First-principles data

Calculations on an isolated Rh adatom at the A-type step (square microfacet) of Cu(111) with transition-state theory on r²SCAN+rVV10 (remark: this method missed its lab check on barriers; the adatom is metastable, as it's lower once it enters or rearranges the surface; the prefactor is assumed, and may be tenfold off; only a scale, as the barrier is under 3 kT) yield an exchange rate per path for step descent at 100 °C of 1.4e+11 s⁻¹, an exchange rate per path for step descent at 250 °C of 3e+11 s⁻¹ and an exchange rate per path for step descent at 400 °C of 4.7e+11 s⁻¹.